At the Boltzmann equation in the hybrid HSE06 level, Cu$_{2}$CdSiS$_{4}$ in #31 shows a κ$_{C}$/(κ$_{P}$ + κ$_{C}$) at 300 K (phonon BTE, HSE06) of 3.30 %, a HSE06 Boltzmann-transport lattice thermal conductivity anisotropy (highest/lowest direction) at 300 K of 1.33, a smallest principal value of the lattice thermal conductivity tensor at 300 K (HSE06) of 3.38 W/(m K), a HSE06-BTE average phonon linewidth normalized by frequency at 300 K of 3.37 % and a HSE06-BTE ⟨κ$_{l}$⟩ at 300 K of 4.04 W/(m K).
At the HSE06 level, YBiO3 in R3c (temperature: 300) shows a highest principal lattice thermal conductivity at 300 K from the Peierls–Boltzmann equation with the HSE06 hybrid functional of 4.49 W/(m K), an isotopically pure mean κ$_{L}$ at 300 K (HSE06, BTE) of 4.32 W/(m K), a relative weight of the four-phonon channel in the scattering of phonons that carry heat, from HSE06-based Boltzmann transport at 300 K of 10.0 %, a MFP below which phonons contribute 50% of κ$_{lat}$ at 300 K (HSE06, BTE) of 49.1 nm, a lattice contribution to the a-axis thermal conductivity at 300 K (HSE06 + BTE) of 4.49 W/(m K) and a κ$_{ph}$,b (300 K, HSE06 BTE) of 4.49 W/(m K).